First-principles data

Q: What does r2SCAN give for monoclinic FeMnO₅P (C2/c)?
A: The spin polarisation of a current along its best direction is 0.0 %, the largest altermagnetic splitting is 0.00 eV, the mean altermagnetic splitting is 0.000 eV and the lead of the best altermagnetic order over the best other is -30.6 meV per magnetic atom.

Task: estimate the r2SCAN+U result for monoclinic F₃Ni (C2/c).
Answer: spin polarisation of a current along its best direction 0.0 %, largest altermagnetic splitting 0.00 eV, mean altermagnetic splitting 0.000 eV and lead of the best altermagnetic order over the best other -433.3 meV per magnetic atom

Q: What does r2SCAN give for cubic GaMn₃N (Pm-3m)?
A: The spin polarisation of a current along its best direction is 0.0 %, the largest altermagnetic splitting is 0.00 eV and the mean altermagnetic splitting is 0.000 eV.

Task: estimate the r2SCAN+U result for TiF2 (P42/mnm).
Answer: spin polarisation of a current along its best direction 0.0 %, largest altermagnetic splitting 0.00 eV, mean altermagnetic splitting 0.000 eV and lead of the best altermagnetic order over the best other -9.7 meV per magnetic atom

Q: What does r2SCAN give for tetragonal MnO (P4₂/mnm)?
A: The spin polarisation of a current along its best direction is 0.0 %, the largest altermagnetic splitting is 0.00 eV, the mean altermagnetic splitting is 0.000 eV and the lead of the best altermagnetic order over the best other is -35.1 meV per magnetic atom.

Q: What does r2SCAN give for orthorhombic FeInO₅Sr₂ (Ima2)?
A: The spin polarisation of a current along its best direction is 0.0 %, the largest altermagnetic splitting is 0.00 eV, the mean altermagnetic splitting is 0.000 eV and the lead of the best altermagnetic order over the best other is -0.2 meV per magnetic atom.

Q: What does r2SCAN give for tetragonal MnPRb (P4/nmm)?
A: The spin polarisation of a current along its best direction is 0.0 %, the largest altermagnetic splitting is 0.00 eV and the mean altermagnetic splitting is 0.000 eV.

Q: What does r2SCAN+rVV10 give for tetragonal CuO (P4₂/mmc)?
A: The spin polarisation of a current along its best direction is 0.0 %, the largest altermagnetic splitting is 0.00 eV, the mean altermagnetic splitting is 0.000 eV and the lead of the best altermagnetic order over the best other is -14.7 meV per magnetic atom.

Task: estimate the r2SCAN+U result for Bi2CoFeO6 (P1).
Answer: spin polarisation of a current along its best direction 0.0 %, largest altermagnetic splitting 0.00 eV and mean altermagnetic splitting 0.000 eV

Task: estimate the r2SCAN+U+rVV10 result for FeCrBr4 (P21212).
Answer: spin polarisation of a current along its best direction 0.0 %, largest altermagnetic splitting 0.00 eV, mean altermagnetic splitting 0.000 eV and lead of the best altermagnetic order over the best other -11.6 meV per magnetic atom

Q: What does r2SCAN+rVV10 give for monoclinic HMnO₄Sn (Cc)?
A: The spin polarisation of a current along its best direction is 0.0 %, the largest altermagnetic splitting is 0.00 eV, the mean altermagnetic splitting is 0.000 eV and the lead of the best altermagnetic order over the best other is -1.2 meV per magnetic atom.

Task: estimate the r2SCAN+U result for trigonal Ba₃Nb₂NiO₉ (P-3m1).
Answer: spin polarisation of a current along its best direction 0.0 %, largest altermagnetic splitting 0.00 eV and mean altermagnetic splitting 0.000 eV

Q: What does r2SCAN+rVV10 give for orthorhombic CsIrO₄ (Ima2)?
A: The spin polarisation of a current along its best direction is 0.0 %, the largest altermagnetic splitting is 0.00 eV, the mean altermagnetic splitting is 0.000 eV and the lead of the best altermagnetic order over the best other is -2.4 meV per magnetic atom.

Task: estimate the r2SCAN result for monoclinic MgNiS₄ (P2₁/c).
Answer: spin polarisation of a current along its best direction 0.0 %, largest altermagnetic splitting 0.00 eV, mean altermagnetic splitting 0.000 eV and lead of the best altermagnetic order over the best other -47.6 meV per magnetic atom

Task: estimate the r2SCAN+U+rVV10 result for orthorhombic Cl₄CoNa₂ (Pnma).
Answer: spin polarisation of a current along its best direction 0.0 %, largest altermagnetic splitting 0.00 eV, mean altermagnetic splitting 0.000 eV and lead of the best altermagnetic order over the best other -0.5 meV per magnetic atom

Q: What does r2SCAN give for monoclinic MnN₂Os (Pc)?
A: The spin polarisation of a current along its best direction is 0.0 %, the largest altermagnetic splitting is 0.00 eV, the mean altermagnetic splitting is 0.000 eV and the lead of the best altermagnetic order over the best other is -12.3 meV per magnetic atom.

Q: What does r2SCAN+rVV10 give for ReCl5 (C2221)?
A: The spin polarisation of a current along its best direction is 0.0 %, the largest altermagnetic splitting is 0.00 eV, the mean altermagnetic splitting is 0.000 eV and the lead of the best altermagnetic order over the best other is -13.4 meV per magnetic atom.

Q: What does r2SCAN+U give for monoclinic Mo₃O₅ (C2/c)?
A: The spin polarisation of a current along its best direction is 0.0 %, the largest altermagnetic splitting is 0.00 eV, the mean altermagnetic splitting is 0.000 eV and the lead of the best altermagnetic order over the best other is -42.6 meV per magnetic atom.

Q: What does r2SCAN+U give for Mn2WO5 (I41/amd)?
A: The spin polarisation of a current along its best direction is 0.0 %, the largest altermagnetic splitting is 0.00 eV, the mean altermagnetic splitting is 0.000 eV and the lead of the best altermagnetic order over the best other is -0.3 meV per magnetic atom.

Task: estimate the r2SCAN+U result for orthorhombic CdMnO₃ (Pnma).
Answer: spin polarisation of a current along its best direction 0.0 %, largest altermagnetic splitting 0.00 eV, mean altermagnetic splitting 0.000 eV and lead of the best altermagnetic order over the best other -4.2 meV per magnetic atom

Task: estimate the r2SCAN+U result for tetragonal Cr₂F₅O (I-4m2).
Answer: spin polarisation of a current along its best direction 0.0 %, largest altermagnetic splitting 0.00 eV, mean altermagnetic splitting 0.000 eV and lead of the best altermagnetic order over the best other -1.4 meV per magnetic atom

Q: What does r2SCAN+rVV10 give for tetragonal Ba₄Fe₂I₅S₄ (I4/m)?
A: The spin polarisation of a current along its best direction is 0.0 %, the largest altermagnetic splitting is 0.00 eV and the mean altermagnetic splitting is 0.000 eV.

Task: estimate the r2SCAN result for trigonal BaO₆Ru₂ (P-31m).
Answer: spin polarisation of a current along its best direction 0.0 %, largest altermagnetic splitting 0.00 eV and mean altermagnetic splitting 0.000 eV

Task: estimate the r2SCAN result for AgCuF3 (C2/c).
Answer: spin polarisation of a current along its best direction 0.0 %, largest altermagnetic splitting 0.00 eV, mean altermagnetic splitting 0.000 eV and lead of the best altermagnetic order over the best other -22.9 meV per magnetic atom

Q: What does r2SCAN give for tetragonal Ag₂CuKO₄ (P4/mmm)?
A: The spin polarisation of a current along its best direction is 0.0 %, the largest altermagnetic splitting is 0.00 eV and the mean altermagnetic splitting is 0.000 eV.

Task: estimate the r2SCAN+U+rVV10 result for monoclinic Br₆TiV (C2).
Answer: spin polarisation of a current along its best direction 0.0 %, largest altermagnetic splitting 0.00 eV, mean altermagnetic splitting 0.000 eV and lead of the best altermagnetic order over the best other -1.2 meV per magnetic atom

Task: estimate the r2SCAN+rVV10 result for tetragonal Br₄CuMn (P-42c).
Answer: spin polarisation of a current along its best direction 0.0 %, largest altermagnetic splitting 0.00 eV, mean altermagnetic splitting 0.000 eV and lead of the best altermagnetic order over the best other -4.4 meV per magnetic atom

Task: estimate the r2SCAN result for NbMnH7 (C2/c).
Answer: spin polarisation of a current along its best direction 0.0 %, largest altermagnetic splitting 0.00 eV, mean altermagnetic splitting 0.000 eV and lead of the best altermagnetic order over the best other -7.5 meV per magnetic atom

Task: estimate the r2SCAN result for orthorhombic CrFeH₂O₄ (Fdd2).
Answer: spin polarisation of a current along its best direction 0.0 %, largest altermagnetic splitting 0.00 eV, mean altermagnetic splitting 0.000 eV and lead of the best altermagnetic order over the best other -2.5 meV per magnetic atom

Task: estimate the r2SCAN result for β-O₅PV₂ (I4₁/amd).
Answer: spin polarisation of a current along its best direction 0.0 %, largest altermagnetic splitting 0.00 eV, mean altermagnetic splitting 0.000 eV and lead of the best altermagnetic order over the best other -8.1 meV per magnetic atom

Task: estimate the r2SCAN+U result for monoclinic Cl₅FeLi₂ (C2/c).
Answer: spin polarisation of a current along its best direction 0.0 %, largest altermagnetic splitting 0.00 eV, mean altermagnetic splitting 0.000 eV and lead of the best altermagnetic order over the best other -0.5 meV per magnetic atom

Q: What does r2SCAN+rVV10 give for tetragonal Cl₇CrTa (P4₂/mmc)?
A: The spin polarisation of a current along its best direction is 0.0 %, the largest altermagnetic splitting is 0.00 eV, the mean altermagnetic splitting is 0.000 eV and the lead of the best altermagnetic order over the best other is -83.1 meV per magnetic atom.